Relaxed structures from a DFT study of P on Ga's site in GaAl7N8 (Cm)

They can include metastable forms and reference structures, such as a clean host or a free molecule. Learned potentials proposed many of the starting structures, and made any amorphous part.

A periodic cell (Al28Ga3N32P, charge -2), relaxed in r2SCAN with forces of up to 0.35 eV/Å left:
64
Lattice="-5.0094 -6.2314 -5.3961 5.0094 -6.2314 5.3961 -5.0098 -6.2314 5.3975" pbc="T T T"
Al -4.957 -7.737 -2.727
N -4.362 -9.313 -1.857
Al -2.471 -9.352 -1.782
N -4.408 -6.206 -1.772
Al -2.506 -6.214 -1.786
N -6.761 -12.424 0.026
Al -4.73 -12.433 0.006
N -6.928 -9.294 -0.04
Ga -5.007 -9.286 0.001
N -1.888 -9.346 0.016
Al -5.006 -6.227 0.03
N -1.953 -6.227 0.015
N -1.941 -3.129 0.019
Al -7.45 -10.875 0.915
Al -2.539 -10.896 0.903
Al -2.504 -7.79 0.925
N 0.606 -7.759 0.89
Al -2.51 -4.674 0.916
N 0.606 -4.561 0.882
N 0.789 -1.566 0.921
N -4.45 -10.806 0.973
N -4.396 -7.725 0.969
N 0.792 -10.638 1.06
N -1.861 -14.005 2.658
Al -4.999 -10.895 2.717
N -1.861 -10.902 2.683
Al 0.052 -10.871 2.672
N -1.882 -7.805 2.703
Al 0.002 -7.796 2.669
N -1.893 -4.635 2.691
Al -0.009 -4.617 2.652
N -6.895 -14.011 2.751
Al -5.012 -14.029 2.757
N -6.873 -10.903 2.756
Al -5.021 -7.8 2.809
N 0.499 -6.199 3.457
N -4.4 -15.578 3.626
Al -2.496 -15.554 3.584
N -4.357 -12.46 3.556
Al -2.46 -12.448 3.573
N -4.355 -9.386 3.583
Al -2.481 -9.359 3.59
N 0.617 -9.312 3.616
Al 2.504 -9.338 3.598
N -4.234 -6.244 3.586
Al -2.345 -6.215 3.643
Al 2.402 -6.242 3.562
P -5.108 -6.75 5.118
Al -5.027 -9.221 5.33
Al -4.963 -15.595 5.444
Ga -5.006 -12.409 5.394
N -1.904 -12.441 5.391
N -1.935 -9.35 5.397
Ga -0.005 -9.374 5.431
N 2.3 -6.221 5.374
Al -2.52 -14.011 6.28
Al -2.511 -10.883 6.303
Al 2.424 -7.796 6.282
Al -2.348 -7.737 6.303
N 0.613 -10.962 6.367
N 0.528 -7.844 6.403
N -1.93 -14.014 8.066
N -1.878 -10.923 8.113
Al 0.039 -10.922 8.165

A periodic cell (Al28Ga3N32P, charge -1, atomic moments summing to 0.5 μB), relaxed in r2SCAN with forces of up to 0.37 eV/Å left:
64
Lattice="-5.0094 -6.2314 -5.3961 5.0094 -6.2314 5.3961 -5.0098 -6.2314 5.3975" pbc="T T T"
Al -4.966 -7.742 -2.72
N -4.368 -9.313 -1.859
Al -2.472 -9.349 -1.782
N -4.408 -6.211 -1.783
Al -2.506 -6.213 -1.787
N -6.757 -12.429 0.023
Al -4.728 -12.428 0.015
N -2.683 -12.427 0.003
N -6.957 -9.305 -0.02
Ga -5.025 -9.287 -0.001
N -1.892 -9.339 0.016
N -1.944 -6.218 0.013
N -1.911 -3.102 0.021
Al -7.459 -10.902 0.901
Al -2.571 -10.866 0.919
Al -2.496 -7.781 0.917
N 0.614 -7.803 0.903
Al -2.498 -4.662 0.915
N 0.619 -4.586 0.9
N 0.777 -1.53 0.884
N -4.468 -10.795 0.984
N 0.708 -10.822 0.955
N -4.39 -7.717 0.951
N -6.901 -14.009 2.746
Al -5.014 -14.028 2.748
N -1.864 -14 2.665
N -6.904 -10.893 2.74
Al -5.021 -10.885 2.725
N -1.876 -10.891 2.69
Al 0.035 -10.893 2.664
N -1.89 -7.801 2.703
Al -0.003 -7.798 2.676
N -1.891 -4.631 2.694
Al -0.005 -4.628 2.668
Al -5.004 -7.792 2.751
N 0.508 -6.209 3.474
N -4.401 -15.579 3.622
Al -2.499 -15.549 3.587
N -4.367 -12.454 3.557
Al -2.468 -12.443 3.578
N -4.386 -9.352 3.602
Al -2.494 -9.351 3.595
N 0.628 -9.332 3.577
Al 2.518 -9.327 3.604
N -4.232 -6.246 3.631
Al -2.321 -6.213 3.64
Al 2.414 -6.229 3.584
P -5.024 -6.635 5.169
Al -4.977 -15.612 5.427
Al 0.005 -12.452 5.411
Ga -4.999 -12.437 5.399
N -1.903 -12.444 5.395
N -1.941 -9.351 5.396
Ga -0.004 -9.376 5.407
Al -5.007 -9.283 5.367
Al -2.509 -14.004 6.295
Al -2.496 -10.89 6.311
Al 2.425 -7.78 6.293
Al -2.329 -7.74 6.3
N 0.622 -10.958 6.355
N 0.53 -7.846 6.387
N -1.902 -13.997 8.089
N -1.87 -10.921 8.118
Al 0.04 -10.91 8.148

A periodic cell (Al56Ga7N64P, charge -2), relaxed in r2SCAN:
128
Lattice="-10.0192 -6.2314 0.0014 10.0192 -6.2314 -0.0014 -0.0004 -6.2314 10.7936" pbc="T T T"
N -1.878 -9.346 0.011
N -6.842 -6.2 0.017
Al -4.958 -6.216 0.014
N 3.186 -6.211 0.006
Al 5.275 -6.217 0.009
N -1.926 -3.133 0.007
Al 0.051 -9.349 0.05
Al -2.538 -10.893 0.909
Al 2.508 -10.873 0.929
Al -7.426 -7.751 0.906
Al -2.464 -7.792 0.904
Al 2.552 -7.763 0.894
Al 7.43 -7.804 0.888
N -4.358 -7.734 0.929
N 0.64 -7.748 0.921
N -4.364 -4.71 0.938
Al -2.481 -4.674 0.908
Al 2.549 -4.663 0.886
N 0.632 -4.577 0.898
N 0.742 -1.567 0.909
N 5.537 -7.852 0.989
N 5.559 -4.591 0.991
N 0.747 -10.639 1.075
Al 0.031 -13.968 2.66
Al -5.03 -10.886 2.724
N -1.89 -10.899 2.7
Al 0.027 -10.869 2.687
N 3.168 -10.9 2.733
N -6.863 -7.775 2.714
Al -4.967 -7.78 2.709
N -1.875 -7.789 2.704
Al 0.036 -7.784 2.701
N 3.088 -7.78 2.728
Al 4.979 -7.801 2.728
N 8.145 -7.781 2.666
Al -4.975 -4.666 2.713
N -1.873 -4.662 2.703
N 3.093 -4.668 2.72
Al 0.032 -4.643 2.678
N 0.633 -3.076 3.546
Al -2.482 -12.457 3.573
N 0.613 -12.444 3.6
Al 2.516 -12.445 3.586
Al -2.493 -9.35 3.591
Al -7.493 -9.329 3.593
N -4.402 -9.338 3.616
N 0.616 -9.316 3.629
Al 2.503 -9.35 3.6
N 5.63 -9.34 3.618
Al 7.533 -9.332 3.583
N -4.348 -6.225 3.569
Al -2.455 -6.225 3.598
N 0.587 -6.205 3.616
Al 2.485 -6.223 3.604
N 5.632 -6.229 3.56
N -1.896 -12.466 5.387
Al 0.013 -12.461 5.383
N 3.062 -12.459 5.395
Ga 5.017 -12.455 5.393
Ga -10.004 -9.348 5.394
N -6.912 -9.348 5.399
Al -5.002 -9.348 5.395
N -1.957 -9.349 5.398
Ga -0.002 -9.322 5.438
N 3.114 -9.336 5.41
Al 5.023 -9.34 5.4
N 8.084 -9.348 5.393
N -1.894 -6.231 5.403
Al 0.013 -6.236 5.43
N 3.054 -6.232 5.407
Ga 5.012 -6.235 5.397
Al -2.476 -14.019 6.303
N 0.618 -13.985 6.316
Al 2.509 -14.02 6.3
Al -7.503 -10.901 6.315
N -4.382 -10.875 6.316
Al -2.486 -10.91 6.3
N 0.618 -10.946 6.309
Al 2.507 -10.896 6.3
N 5.645 -10.859 6.306
Al 7.54 -10.909 6.312
N -4.403 -7.827 6.299
Al -2.51 -7.79 6.294
Al 2.5 -7.789 6.333
N 5.65 -7.818 6.319
N 0.624 -4.703 6.35
N 0.607 -7.746 6.386
Al -4.966 -14.027 8.101
N -1.874 -14.026 8.099
Al 0.033 -14.026 8.11
N 3.097 -14.042 8.083
N -6.869 -10.893 8.092
Al -4.979 -10.899 8.097
N -1.878 -10.913 8.093
Al 0.034 -10.932 8.089
N 3.116 -10.889 8.079
Al 4.999 -10.893 8.071
N 8.147 -10.938 8.111
Al -5.032 -7.804 8.073
N -1.933 -7.791 8.07
N 3.166 -7.793 8.104
Al -9.987 -10.924 8.159
Al -0.027 -7.801 8.219
N 5.511 -12.465 8.874
N -4.375 -9.346 8.949
Al -2.453 -15.599 9.01
N 0.603 -15.579 9.008
Al 2.503 -15.584 8.999
Al -7.402 -12.453 9.015
N -4.385 -12.46 8.994
Al -2.48 -12.465 8.993
N 0.664 -12.472 8.953
Al 2.585 -12.461 9.014
Al 7.416 -12.485 8.973
N 0.645 -9.407 8.952
N 5.668 -9.355 8.951
Al -2.485 -9.342 8.995
Al 2.52 -9.347 8.982
N 0.765 -6.245 8.963
P -0.137 -6.727 10.496
Al -0.009 -9.246 10.723
N 3.08 -15.567 10.771
Ga -5.003 -15.547 10.792
N -1.932 -12.459 10.789
N 7.316 -12.452 10.785
Ga 0.034 -12.416 10.792
Ga -5.019 -9.37 10.792
N 3.08 -9.315 10.775

A periodic cell (Al56Ga7N64P, charge -1, atomic moments summing to 0.5 μB), relaxed in r2SCAN:
128
Lattice="-10.0192 -6.2314 0.0014 10.0192 -6.2314 -0.0014 -0.0004 -6.2314 10.7936" pbc="T T T"
Al 0.041 -9.376 0.031
N -1.879 -9.35 0.011
N -6.831 -6.215 0.009
Al -4.943 -6.22 0.01
N 3.191 -6.226 0.005
Al 5.278 -6.219 0.01
N 7.353 -6.208 0.005
N -1.891 -3.117 0.008
Al -2.564 -10.878 0.921
Al 2.509 -10.906 0.91
Al -7.402 -7.764 0.901
Al -2.463 -7.793 0.905
N 0.649 -7.802 0.921
Al 2.565 -7.773 0.894
Al 7.438 -7.798 0.893
N -4.357 -7.74 0.928
N -4.353 -4.711 0.931
Al -2.47 -4.671 0.907
Al 2.571 -4.683 0.892
N 0.65 -4.611 0.91
N 0.738 -1.543 0.866
N 0.682 -10.813 0.97
N 5.546 -7.853 0.98
N 5.547 -4.593 0.991
Al -5.026 -10.89 2.731
N -1.888 -10.899 2.699
Al 0.02 -10.899 2.668
N 3.153 -10.907 2.709
Al -9.989 -7.754 2.67
N -6.866 -7.782 2.708
Al -4.964 -7.785 2.709
N -1.872 -7.793 2.704
Al 0.035 -7.793 2.698
N 3.099 -7.787 2.723
Al 4.99 -7.803 2.724
N 8.153 -7.786 2.666
Al -4.975 -4.671 2.704
N -1.866 -4.667 2.701
Al 0.036 -4.662 2.687
N 3.099 -4.676 2.723
N 0.641 -3.088 3.538
Al -2.476 -12.46 3.576
N 0.618 -12.457 3.589
Al 2.523 -12.454 3.586
Al -2.491 -9.351 3.594
Al 2.522 -9.356 3.596
Al -7.484 -9.338 3.595
N -4.397 -9.34 3.618
N 0.63 -9.345 3.584
N 5.632 -9.348 3.612
Al 7.536 -9.339 3.582
N -4.351 -6.227 3.566
Al -2.456 -6.228 3.597
N 0.597 -6.222 3.609
Al 2.497 -6.232 3.603
N 5.641 -6.234 3.557
Ga -4.995 -12.469 5.396
N -1.886 -12.469 5.386
Al 0.021 -12.467 5.382
N 3.068 -12.465 5.392
Ga -9.999 -9.354 5.393
N -6.904 -9.352 5.399
Al -4.992 -9.35 5.399
N 8.09 -9.355 5.391
N -1.943 -9.348 5.399
Ga 0.009 -9.341 5.408
N 3.123 -9.347 5.401
Al 5.034 -9.348 5.396
Ga -4.994 -6.229 5.396
N -1.885 -6.235 5.403
Al 0.02 -6.238 5.414
N 3.068 -6.236 5.403
Al -2.47 -14.023 6.3
N 0.626 -13.992 6.313
Al 2.517 -14.025 6.299
Al -7.488 -10.907 6.311
N -4.372 -10.878 6.315
Al -2.477 -10.913 6.299
N 0.626 -10.947 6.309
Al 2.516 -10.904 6.297
N 5.649 -10.865 6.308
Al 7.543 -10.914 6.311
N -4.39 -7.83 6.306
Al -2.498 -7.79 6.3
Al 2.524 -7.796 6.315
N 5.656 -7.824 6.315
N 0.635 -4.717 6.346
N 0.628 -7.754 6.354
Al -4.959 -14.033 8.095
N -1.869 -14.03 8.097
Al 0.036 -14.03 8.105
N 3.103 -14.047 8.085
Al -9.985 -10.924 8.141
N -6.865 -10.9 8.093
Al -4.967 -10.901 8.095
N -1.871 -10.913 8.095
Al 0.036 -10.93 8.091
N 3.113 -10.892 8.081
Al 5.002 -10.898 8.073
N 8.157 -10.941 8.112
Al -5.025 -7.806 8.076
N -1.9 -7.784 8.086
Al -0.006 -7.811 8.141
N 3.165 -7.801 8.095
N 5.524 -12.468 8.883
Al -2.453 -15.6 9.008
N 0.608 -15.592 9.002
Al 2.508 -15.589 8.995
Al -7.373 -12.464 9.007
N -4.38 -12.465 8.99
Al -2.474 -12.469 8.99
N 0.667 -12.475 8.955
Al 2.589 -12.467 9.013
Al 7.426 -12.478 8.982
N 0.627 -9.378 8.971
N 5.667 -9.359 8.95
N -4.365 -9.347 8.953
Al -2.473 -9.343 8.997
Al 2.521 -9.349 8.981
N 0.765 -6.268 9.009
P -0.06 -6.653 10.538
N 3.066 -15.588 10.779
Ga -5.004 -15.549 10.788
N -1.922 -12.461 10.79
Ga 0.042 -12.453 10.793
Ga -5.021 -9.375 10.792
Al 0.014 -9.325 10.756
N 3.072 -9.328 10.775

A periodic cell (Al28Ga3N32P, charge -2), relaxed in r2SCAN with forces of up to 0.39 eV/Å left:
64
Lattice="-5.0094 -6.2314 -5.3961 5.0094 -6.2314 5.3961 -5.0098 -6.2314 5.3975" pbc="T T T"
Al -4.965 -7.826 -2.674
N -4.365 -9.386 -1.782
Al -7.49 -9.348 -1.81
Al -2.485 -9.328 -1.811
N -4.403 -6.243 -1.772
Al -2.503 -6.233 -1.793
Al -2.451 -3.105 -1.792
N -6.984 -9.382 0.011
Ga -5.037 -9.386 -0.008
N -1.925 -9.309 0.009
Al -4.979 -6.222 0.04
N -1.958 -6.219 0.011
N -1.874 -3.103 0.006
N -2.059 -12.375 0.055
Al -7.528 -10.962 0.896
Al -2.551 -10.828 0.937
N 0.638 -7.87 0.881
N -4.421 -7.824 0.857
Al -2.529 -7.763 0.933
Al -2.52 -4.663 0.942
N 0.64 -4.712 0.879
N -4.427 -10.939 0.951
N 0.588 -10.899 0.959
N 0.734 -1.849 1.104
N -6.853 -13.994 2.719
Al -4.969 -14.007 2.68
N -1.866 -14.013 2.722
N -6.904 -10.909 2.703
Al -5.007 -10.903 2.722
N -1.892 -10.895 2.715
Al 0.009 -10.931 2.73
Al -4.948 -7.773 2.676
N -1.798 -7.844 2.679
Al 0.061 -7.828 2.661
Al 0.07 -4.655 2.665
N -1.795 -4.622 2.691
N -4.063 -6.248 2.993
N 0.678 -9.359 3.535
Al -2.378 -6.24 3.524
N -4.36 -15.532 3.555
N -4.364 -12.455 3.553
Al -2.47 -12.463 3.604
N -4.398 -9.345 3.594
Al -2.487 -9.328 3.597
N 0.603 -6.247 3.578
Al 2.5 -6.189 3.586
P -5.262 -18.24 5.097
Al -5.031 -15.657 5.326
Ga -5.009 -12.505 5.389
N -1.882 -12.472 5.401
Al -4.962 -9.337 5.431
N -1.906 -9.343 5.367
Ga 0.029 -9.328 5.372
N -1.881 -6.254 5.38
Al 0.025 -6.233 5.395
Al -2.484 -14.032 6.296
Al -2.486 -10.89 6.271
N 0.601 -10.875 6.286
Al -2.52 -7.811 6.309
Al 2.568 -7.775 6.316
N 0.658 -7.744 6.3
N -1.868 -13.99 8.112
N -1.929 -10.883 8.058
Al 0.01 -10.932 8.185

A periodic cell (Al28Ga3N32P, charge -1, atomic moments summing to 0.7 μB), relaxed in r2SCAN with forces of up to 0.32 eV/Å left:
64
Lattice="-5.0094 -6.2314 -5.3961 5.0094 -6.2314 5.3961 -5.0098 -6.2314 5.3975" pbc="T T T"
Al -4.99 -7.752 -2.651
N -4.371 -9.321 -1.81
Al -2.479 -9.321 -1.774
N -4.409 -6.203 -1.754
Al -2.507 -6.204 -1.782
N -6.887 -12.433 0.025
Al -4.988 -12.433 0.014
N -6.942 -9.323 0.003
Ga -4.996 -9.331 0.033
N -1.892 -9.318 0.02
Al 0.03 -9.338 0.041
N -1.961 -6.216 0.022
Ga -0.005 -6.184 0.007
N -1.938 -3.128 0.023
Al -7.556 -10.881 0.921
N -4.348 -10.926 0.925
Al -2.433 -10.886 0.919
Al -2.511 -7.776 0.935
N 0.61 -7.758 0.921
Al -2.51 -4.665 0.932
N 0.606 -4.585 0.912
N 0.652 -10.737 1.003
N -4.407 -7.746 0.974
N 0.678 -1.603 1.009
N -6.888 -13.993 2.734
Al -4.998 -13.995 2.733
N -1.886 -14.003 2.707
N -6.881 -10.896 2.721
Al -4.982 -10.909 2.693
N -1.869 -10.891 2.721
Al 0.034 -10.875 2.696
N -1.883 -7.771 2.722
Al 0.013 -7.774 2.701
N -1.877 -4.636 2.713
Al 0.013 -4.624 2.694
Al -5.036 -7.795 2.802
N -4.314 -6.173 3.502
Al -2.501 -15.558 3.612
N -4.404 -15.543 3.614
N -4.366 -12.449 3.572
Al -2.473 -12.438 3.608
N -4.362 -9.391 3.572
Al -2.484 -9.34 3.601
N 0.622 -9.308 3.6
Al 2.51 -9.338 3.603
Al -2.446 -6.195 3.619
N 0.58 -6.197 3.594
Al 2.468 -6.225 3.572
P -5.194 -6.805 5.075
Al -5.033 -9.262 5.345
N -1.901 -12.435 5.414
Al 0.008 -12.448 5.442
N -1.947 -9.317 5.415
Ga -0.002 -9.331 5.414
N 3.026 -6.242 5.39
Al -2.511 -14.003 6.295
Al -2.512 -10.873 6.309
N 0.605 -10.912 6.346
Al 2.478 -7.808 6.317
Al -2.465 -7.747 6.332
N 0.6 -7.737 6.343
N -1.936 -14.009 8.082
N -1.899 -10.889 8.116
Al 0.009 -10.862 8.126

A periodic cell (Al28Ga3N32P, charge -1, atomic moments summing to 0.7 μB), relaxed in r2SCAN with forces of up to 0.24 eV/Å left:
64
Lattice="-5.0094 -6.2314 -5.3961 5.0094 -6.2314 5.3961 -5.0098 -6.2314 5.3975" pbc="T T T"
Al -5.034 -7.699 -2.723
N -4.384 -9.308 -1.864
Al -7.521 -9.355 -1.804
Al -2.492 -9.324 -1.819
Al -2.493 -6.219 -1.798
Al -2.491 -3.114 -1.817
N -4.37 -6.22 -1.736
N -1.984 -12.449 0.019
N -6.947 -9.332 -0.012
Ga -5.002 -9.323 -0.035
N -1.898 -9.339 -0.006
Al -4.981 -6.218 0.029
N -1.937 -6.221 0.003
N -1.897 -3.099 -0.004
P -0.192 -12.45 0.672
Al -7.477 -10.896 0.882
N -4.409 -10.922 0.902
Al -2.53 -10.868 0.921
N 0.675 -10.777 0.913
N -4.385 -7.769 0.903
Al -2.496 -7.78 0.91
N 0.629 -7.805 0.903
Al -2.497 -4.661 0.908
N 0.627 -4.636 0.903
N 0.679 -1.669 0.917
N -6.891 -13.997 2.692
Al -4.998 -14.009 2.688
N -1.935 -14.031 2.715
Al -0.023 -10.971 2.674
N -6.892 -10.903 2.691
Al -4.998 -10.891 2.688
N -1.932 -10.869 2.715
Al -4.986 -7.75 2.702
N -1.869 -7.787 2.694
Al 0.024 -7.789 2.689
N -1.869 -4.652 2.692
Al 0.024 -4.649 2.69
N -4.344 -6.219 3.415
N -4.385 -12.45 3.547
N 0.626 -9.362 3.53
N -4.415 -15.559 3.578
Al -2.491 -12.449 3.593
N -4.417 -9.34 3.577
Al -2.513 -9.316 3.591
Al -2.53 -6.219 3.578
N 0.632 -6.219 3.575
Al 2.554 -6.219 3.58
Al -4.993 -15.554 5.367
Ga -5.002 -12.452 5.391
N -1.89 -12.45 5.397
Al -4.994 -9.348 5.367
N -1.935 -9.34 5.382
Ga 0.007 -9.348 5.359
N -1.883 -6.221 5.378
Al 0.018 -6.218 5.365
Al -2.487 -14.011 6.294
Al -2.489 -10.889 6.294
N 0.624 -10.899 6.301
Al -2.467 -7.778 6.278
Al 2.478 -7.799 6.317
N 0.599 -7.749 6.297
N -1.892 -14.017 8.088
N -1.892 -10.884 8.086
Al 0.023 -10.918 8.101

A periodic cell (Al28Ga3N32P, charge -1, net moment 1 μB), relaxed in HSE06:
64
Lattice="-5.0094 -6.2314 -5.3961 5.0094 -6.2314 5.3961 -5.0098 -6.2314 5.3975" pbc="T T T"
Al -4.965 -7.739 -2.727
N -4.37 -9.311 -1.863
Al -2.472 -9.348 -1.783
N -4.409 -6.212 -1.785
Al -2.506 -6.212 -1.788
N -6.759 -12.428 0.022
Al -4.722 -12.428 0.016
N -2.683 -12.429 0.004
N -6.953 -9.307 -0.023
Ga -5.025 -9.286 -0.007
N -1.893 -9.339 0.014
N -1.943 -6.218 0.013
N -1.91 -3.102 0.018
Al -7.463 -10.901 0.903
Al -2.565 -10.866 0.921
Al -2.494 -7.782 0.916
N 0.612 -7.799 0.899
N -4.39 -7.721 0.947
Al -2.498 -4.662 0.914
N 0.62 -4.588 0.897
N 0.769 -1.516 0.864
N -4.464 -10.792 0.983
N 0.71 -10.808 0.964
N -6.903 -14.008 2.743
N -1.864 -14 2.666
N -6.901 -10.894 2.741
Al -5.019 -10.883 2.725
N -1.878 -10.89 2.694
Al 0.036 -10.89 2.663
Al -5.003 -7.793 2.743
N -1.887 -7.802 2.701
Al 0.001 -7.799 2.675
N -1.892 -4.633 2.694
Al -0.004 -4.629 2.666
Al -5.014 -14.029 2.75
N 0.51 -6.209 3.474
N -4.401 -15.582 3.623
Al -2.498 -15.551 3.586
N -4.368 -12.454 3.559
Al -2.467 -12.444 3.579
N -4.388 -9.347 3.605
Al -2.492 -9.348 3.597
N 0.626 -9.332 3.586
Al 2.517 -9.329 3.602
N -4.236 -6.256 3.647
Al -2.321 -6.216 3.64
Al 2.416 -6.231 3.583
P -5.047 -6.62 5.172
Al -4.977 -15.614 5.431
Al 0.004 -12.454 5.411
Ga -4.999 -12.436 5.4
N -1.903 -12.446 5.395
N -1.939 -9.351 5.399
Ga -0.004 -9.38 5.413
Al -5.007 -9.287 5.37
Al -2.509 -14.007 6.292
Al -2.494 -10.893 6.311
Al 2.426 -7.783 6.294
Al -2.332 -7.738 6.298
N 0.621 -10.962 6.359
N 0.532 -7.848 6.39
N -1.902 -14 8.087
N -1.87 -10.921 8.119
Al 0.041 -10.915 8.153

A periodic cell (Al28Ga3N32P, charge -2), relaxed in HSE06:
64
Lattice="-5.0094 -6.2314 -5.3961 5.0094 -6.2314 5.3961 -5.0098 -6.2314 5.3975" pbc="T T T"
Al -4.956 -7.734 -2.736
N -4.364 -9.31 -1.86
Al -2.47 -9.351 -1.782
N -4.408 -6.208 -1.773
Al -2.506 -6.215 -1.786
N -6.764 -12.426 0.024
Al -4.727 -12.434 0.007
N -6.925 -9.297 -0.043
Ga -5.007 -9.285 -0.003
N -1.891 -9.345 0.015
Al -5.007 -6.231 0.031
N -1.951 -6.228 0.016
N -1.94 -3.128 0.016
Al -7.452 -10.876 0.915
Al -2.538 -10.894 0.906
Al -2.504 -7.791 0.926
N 0.604 -7.757 0.884
Al -2.509 -4.673 0.916
N 0.607 -4.563 0.878
N 0.781 -1.55 0.904
N -4.449 -10.805 0.972
N -4.396 -7.729 0.966
N 0.792 -10.632 1.065
Al -0.006 -4.617 2.649
N -1.862 -14.004 2.659
Al -4.998 -10.895 2.717
N -1.864 -10.902 2.686
Al 0.052 -10.872 2.673
N -1.878 -7.807 2.702
Al 0.006 -7.798 2.667
N -1.891 -4.635 2.69
N -6.897 -14.011 2.75
Al -5.012 -14.032 2.759
N -6.873 -10.904 2.757
Al -5.019 -7.796 2.807
N 0.503 -6.2 3.458
N -4.398 -15.582 3.628
Al -2.494 -15.555 3.582
N -4.359 -12.461 3.557
Al -2.459 -12.45 3.574
N -4.355 -9.383 3.583
Al -2.479 -9.358 3.591
N 0.614 -9.313 3.623
Al 2.502 -9.338 3.596
N -4.232 -6.251 3.599
Al -2.342 -6.216 3.641
Al 2.406 -6.244 3.564
P -5.126 -6.722 5.123
Al -5.027 -9.22 5.332
Al -4.964 -15.597 5.445
Ga -5.005 -12.408 5.395
N -1.905 -12.442 5.392
Ga -0.006 -9.378 5.433
N -1.935 -9.349 5.399
N 2.301 -6.222 5.378
Al -2.52 -14.015 6.277
Al -2.509 -10.885 6.303
Al 2.424 -7.798 6.284
Al -2.352 -7.735 6.302
N 0.612 -10.964 6.369
N 0.529 -7.847 6.404
N -1.929 -14.016 8.063
N -1.877 -10.923 8.114
Al 0.041 -10.929 8.17

A periodic cell (Al28Ga3N32P, charge -1, net moment 1 μB), relaxed in DD-RSH-CAM:
64
Lattice="-5.0094 -6.2314 -5.3961 5.0094 -6.2314 5.3961 -5.0098 -6.2314 5.3975" pbc="T T T"
Al -4.967 -7.738 -2.727
N -4.369 -9.31 -1.867
Al -2.472 -9.347 -1.784
N -4.408 -6.211 -1.787
Al -2.506 -6.212 -1.788
N -6.763 -12.429 0.022
Al -4.719 -12.428 0.018
N -2.688 -12.43 0.003
N -6.952 -9.305 -0.023
Ga -5.022 -9.288 -0.007
N -1.895 -9.339 0.014
N -1.945 -6.218 0.013
N -1.912 -3.103 0.018
Al -7.462 -10.898 0.905
Al -2.567 -10.869 0.919
Al -2.495 -7.782 0.917
N 0.613 -7.799 0.901
N -4.389 -7.72 0.947
Al -2.498 -4.663 0.915
N 0.621 -4.588 0.899
N 0.767 -1.519 0.858
N -4.462 -10.796 0.984
N 0.716 -10.793 0.973
N -6.903 -14.008 2.741
Al -5.014 -14.03 2.749
N -1.865 -14 2.666
N -6.899 -10.894 2.742
Al -5.018 -10.884 2.724
N -1.879 -10.89 2.694
Al 0.036 -10.886 2.665
Al -5.004 -7.795 2.74
N -1.886 -7.802 2.701
Al 0.001 -7.798 2.675
N -1.892 -4.635 2.695
Al -0.005 -4.63 2.665
N 0.51 -6.208 3.473
N -4.401 -15.583 3.624
Al -2.497 -15.552 3.587
N -4.368 -12.454 3.557
Al -2.467 -12.444 3.578
N -4.388 -9.348 3.604
Al -2.492 -9.348 3.597
N 0.626 -9.329 3.587
Al 2.516 -9.329 3.602
N -4.237 -6.263 3.646
Al -2.322 -6.217 3.64
Al 2.413 -6.231 3.584
P -5.036 -6.622 5.17
Al -4.976 -15.612 5.432
Al 0.005 -12.454 5.411
Ga -4.998 -12.437 5.4
N -1.903 -12.446 5.395
N -1.94 -9.351 5.399
Ga -0.003 -9.378 5.416
Al -5.008 -9.292 5.368
Al -2.51 -14.007 6.292
Al -2.494 -10.892 6.31
Al 2.424 -7.781 6.294
Al -2.334 -7.738 6.297
N 0.621 -10.964 6.361
N 0.533 -7.846 6.393
N -1.903 -14.001 8.087
N -1.871 -10.921 8.12
Al 0.039 -10.916 8.154

A periodic cell (Al28Ga3N32P, charge -2), relaxed in DD-RSH-CAM:
64
Lattice="-5.0094 -6.2314 -5.3961 5.0094 -6.2314 5.3961 -5.0098 -6.2314 5.3975" pbc="T T T"
Al -4.956 -7.734 -2.737
N -4.363 -9.31 -1.863
Al -2.471 -9.35 -1.783
N -4.407 -6.208 -1.775
Al -2.505 -6.214 -1.786
N -6.768 -12.426 0.024
Al -4.724 -12.434 0.008
N -6.926 -9.296 -0.042
Ga -5.006 -9.287 -0.003
N -1.892 -9.345 0.016
Al -5.005 -6.231 0.03
N -1.952 -6.227 0.016
N -1.942 -3.128 0.017
Al 0.047 -9.363 0.05
Al -7.454 -10.873 0.917
Al -2.542 -10.895 0.905
Al -2.504 -7.79 0.926
N 0.605 -7.757 0.887
Al -2.509 -4.673 0.917
N 0.608 -4.563 0.88
N 0.78 -1.556 0.9
N -4.449 -10.808 0.974
N -4.396 -7.729 0.964
N 0.796 -10.621 1.072
Al -0.005 -4.619 2.649
N -6.895 -14.01 2.75
N -1.863 -14.003 2.659
Al -4.998 -10.895 2.716
N -1.865 -10.901 2.686
Al 0.052 -10.868 2.674
N -1.877 -7.807 2.702
Al 0.006 -7.796 2.667
N -1.89 -4.635 2.691
Al -5.011 -14.033 2.758
N -6.872 -10.903 2.758
Al -5.019 -7.798 2.805
N 0.503 -6.2 3.458
N -4.398 -15.583 3.629
Al -2.493 -15.555 3.583
N -4.359 -12.462 3.555
Al -2.459 -12.449 3.574
N -4.356 -9.384 3.582
Al -2.48 -9.358 3.591
N 0.615 -9.311 3.622
Al 2.501 -9.337 3.596
N -4.231 -6.256 3.596
Al -2.343 -6.216 3.64
Al 2.403 -6.243 3.566
P -5.115 -6.727 5.119
Al -5.027 -9.225 5.331
Ga -5.004 -12.409 5.395
N -1.905 -12.442 5.392
Ga -0.005 -9.377 5.434
N -1.935 -9.349 5.398
N 2.298 -6.222 5.378
Al -2.52 -14.015 6.278
Al -2.509 -10.884 6.302
Al 2.421 -7.796 6.284
Al -2.354 -7.736 6.302
N 0.612 -10.966 6.37
N 0.53 -7.845 6.406
N -1.93 -14.016 8.064
N -1.878 -10.922 8.115
Al 0.041 -10.93 8.17
